First-principles data

Calculations on a polar Pca2_1 HfO₂(001) slab between the Ti faces of two TiN(111) electrodes shorted together (8 cation planes thick, rock-salt TiN strained to fit the film, abrupt single-domain model, polarization counted from cubic fluorite, with 1 O removed for each outermost cation at its top interface, polarized away from the top interface) with LDA on r2SCAN+rVV10 geometries (remark: not checked against measurements) yield an internal electric field along the film normal (positive along the polarization) of 0.1 MV/cm. Calculations on a short-circuited RhAl(001)/Zn₀.₆₇Mg₀.₃₃O(0001)/RhAl(001) capacitor with a wurtzite film and Rh-terminated electrodes (film thickness: 8 cation planes, alloy order: zigzag minority-cation chains, electrodes: CsCl-type RhAl strained to the film, interfaces: abrupt, single domain) with PBEsol on r2SCAN+rVV10 geometries (remark: not checked against measurements; the electrode is strained by up to 5.8%; a band edge may be pinned at the Fermi level) yield an internal electric field along the film normal (positive along the polarization) of 1.5 MV/cm. With RPBE on r2SCAN+rVV10 geometries, we obtain for the CoSi₂(001)/Pca2_1-Hf₀.₅Zr₀.₅O₂(001)/CoSi₂(001) junction in short circuit with Si termination of both electrodes (ordered-alloy film of 12 cation layers, fluorite-structure CoSi₂ strained to the film lattice, monodomain with sharp interfaces, polarization relative to the cubic fluorite phase) (remark: not checked against measurements; the electrode is strained by up to 5.1%) an internal electric field along the film normal (positive along the polarization) of 0.1 MV/cm. Calculations on (001)-oriented tetragonal P4mm PbTiO₃ sandwiched between a SrO-terminated SrRuO₃(001) bottom electrode and a SrO-terminated SrMoO₃(001) top electrode, electrodes shorted (17 cation planes thick, ending in TiO2, cubic perovskite SrRuO3 and cubic perovskite SrMoO3 strained to fit the film, abrupt single-domain model, polarized away from the top interface) with RPBE on r2SCAN+rVV10 geometries (remark: not checked against measurements; carriers spilled into the film in r2SCAN+rVV10, so barriers and fields reflect a pinned band edge, not the interface) yield an internal electric field along the film normal (positive along the polarization) of -3.2 MV/cm. With RPBE on r2SCAN+rVV10 geometries, we obtain for a RhAl(001)/PbZr₀.₅Ti₀.₅O₃(001)/RhAl(001) capacitor (P4mm film, Rh-terminated electrodes) under short-circuit boundary conditions (16 cation planes thick, ending in (Zr,Ti)O2 below and PbO above, ordered alloy, CsCl-type RhAl strained to fit the film, abrupt single-domain model, polarized toward the top interface) (remark: not checked against measurements; the electrode is strained by up to 5.2%) an internal electric field along the film normal (positive along the polarization) of -1.5 MV/cm. With LDA on r2SCAN+rVV10 geometries, we obtain for a polar Pca2_1 Hf₀.₅Zr₀.₅O₂(001) slab between the Ti faces of two TiN(111) electrodes shorted together (8 cation planes thick, ordered alloy, rock-salt TiN strained to fit the film, abrupt single-domain model, polarization counted from cubic fluorite, with Nb in place of all the outermost cations and 1/2 O added for each outermost cation at its top interface, polarized toward the top interface) (remark: not checked against measurements) an internal electric field along the film normal (positive along the polarization) of 1.9 MV/cm. Calculations on FE Hf₀.₅Zr₀.₅O₂(111) (Pca2_1) between (111)-oriented iridium plates with no voltage across them (6 cation planes thick, ordered alloy, fcc Ir strained to fit the film, abrupt single-domain model, polarization counted from cubic fluorite, with 1/2 O removed and 1/2 F added for each outermost cation at its top interface, polarized away from the top interface) with LDA on r2SCAN+rVV10 geometries (remark: not checked against measurements) yield an internal electric field along the film normal (positive along the polarization) of 2.7 MV/cm. With RPBE on r2SCAN+rVV10 geometries, we obtain for a metal-ferroelectric-metal stack of (001)-oriented P4mm PbTiO₃ and Pt(001) electrodes at zero bias (TiO₂-terminated film, 17 cation planes, fcc Pt electrodes clamped to the film lattice, abrupt monodomain model, top interface with a full layer of Al on the outermost cation sites, polarization pointing into the top interface) (remark: not checked against measurements; carriers spilled into the film in r2SCAN+rVV10, so barriers and fields reflect a pinned band edge, not the interface) an internal electric field along the film normal (positive along the polarization) of -2.5 MV/cm. With LDA on r2SCAN+rVV10 geometries, we obtain for a tetragonal-phase (P4mm) BaTiO₃ (001) capacitor with a SrO-ended SrRuO₃(001) lower electrode and an Al(001) upper electrode, shorted (17-cation-plane film with TiO₂ terminations, cubic-perovskite SrRuO₃ and fcc Al matched to the film in-plane lattice, sharp interfaces, single domain, P pointing toward the bottom interface after spontaneously switching from the opposite state) (remark: not checked against measurements; an electrode reconstructed; carriers spilled into the film in r2SCAN+rVV10, so barriers and fields reflect a pinned band edge, not the interface) an internal electric field along the film normal (positive along the polarization) of 1.1 MV/cm. Calculations on a polar Pca2_1 ZrO₂(001) slab between the N faces of two ZrN(111) electrodes shorted together (8 cation planes thick, rock-salt ZrN strained to fit the film, single domain, polarization counted from cubic fluorite) with TASK on r2SCAN+rVV10 geometries (remark: not checked against measurements; the electrode is strained by up to 6.2%; an electrode reconstructed; an interface reacted) yield an internal electric field along the film normal (positive along the polarization) of -4.2 MV/cm. Calculations on a metal-ferroelectric-metal stack of (001)-oriented P4mm BaTiO₃ and Cr(001) electrodes at zero bias (16 cation planes thick, ending in TiO2 below and BaO above, bcc Cr strained to fit the film, abrupt single-domain model, polarized away from the top interface) with RPBE on r2SCAN+rVV10 geometries (remark: not checked against measurements; carriers spilled into the film in r2SCAN+rVV10, so barriers and fields reflect a pinned band edge, not the interface) yield an internal electric field along the film normal (positive along the polarization) of 1.4 MV/cm. Calculations on a polar Pca2_1 Hf₀.₅Zr₀.₅O₂(001) slab between the (0001) faces of two hafnium electrodes shorted together (tFE = 8 cation layers, ordered cations, hcp-Hf strained to the FE lattice, abrupt monodomain model, P vs. cubic fluorite) with LDA on r2SCAN+rVV10 geometries (remark: not checked against measurements; the electrode is strained by up to 5.1%) yield an internal electric field along the film normal (positive along the polarization) of 3.1 MV/cm. With PBEsol on r2SCAN+rVV10 geometries, we obtain for a wurtzite Al₀.₆₇Sc₀.₃₃N(0001) capacitor with short-circuited W(110) electrodes (8 cation planes thick, ordered alloy with zigzag chains of the rarer cation, bcc W strained to fit the film, abrupt single-domain model, with 1/3 N removed for each outermost cation at its top interface, polarized toward the top interface) (remark: not checked against measurements) an internal electric field along the film normal (positive along the polarization) of 0.8 MV/cm. With PBEsol on r2SCAN+rVV10 geometries, we obtain for FE PbTiO₃ (tetragonal, P4mm, (001) orientation) contacted on both sides by VN(001) electrodes shorted together (16 cation planes thick, ending in TiO2 below and PbO above, rock-salt VN strained to fit the film, abrupt single-domain model, polarized away from the top interface) (remark: not checked against measurements; the electrode is strained by up to 5.3%; sensitive to the k-mesh; carriers spilled into the film in r2SCAN+rVV10, so barriers and fields reflect a pinned band edge, not the interface) an internal electric field along the film normal (positive along the polarization) of -0.3 MV/cm. With RPBE on r2SCAN+rVV10 geometries, we obtain for a polar Pca2_1 ZrO₂(001) slab between the (110) faces of two tungsten electrodes shorted together (8 cation planes thick, bcc W strained to fit the film, abrupt single-domain model, polarization counted from cubic fluorite, with 1/2 H added for each outermost cation at its top interface, polarized away from the top interface) (remark: not checked against measurements) an internal electric field along the film normal (positive along the polarization) of 2.0 MV/cm. Calculations on a shorted capacitor of wurtzite Ga0.67Sc0.33N (0001) between C-ended TiC(111) electrodes (8 cation planes thick, ordered alloy with zigzag chains of the rarer cation, rock-salt TiC strained to fit the film, single domain) with LDA on r2SCAN+rVV10 geometries (remark: not checked against measurements; the electrode is strained by up to 6.3%; an electrode reconstructed; an interface reacted) yield an internal electric field along the film normal (positive along the polarization) of 0.6 MV/cm.